{"compound": "N_O near the a-HfO2/a-InGaZn4O7 interface", "system": "0.7 Å deep in the a-HfO2 layer measured from interface 2, bonded to 3 Hf", "method": "r2SCAN", "remark": "one site in one model; one charge is only metastable; the defect moves or rebonds away from this site; includes a wider rearrangement of the stack; not converged with the cell's size; its depth differs with its charge; the same calculation in HSE06 missed its lab check", "thermodynamic charge-state transition energy (+4/+3) measured from the valence band top of amorphous InGaZn4O7 [eV]": 1.75}
{"compound": "N on O's site near the interface of amorphous Al2O3 on amorphous InGaZn4O7", "system": "6.4 Å into the amorphous InGaZn4O7 from interface 1", "method": "TASK", "remark": "one site in one model; a metastable level in HSE06; the glass itself may hold the carrier; includes a wider rearrangement of the stack; the same calculation in HSE06 missed its lab check", "thermodynamic charge-state transition energy (+3/+2) measured from the valence band top of amorphous InGaZn4O7 [eV]": 0.65}